| Compound | Symmetry | Method | Mean atomic volume [Å^3/atom] |
|---|---|---|---|
| C4MoV3 | I4/mmm | MACE-MPA-0 (machine-learned potential) | 9.4 |
| Au4PdY | F-43m | HISS | 19.1 |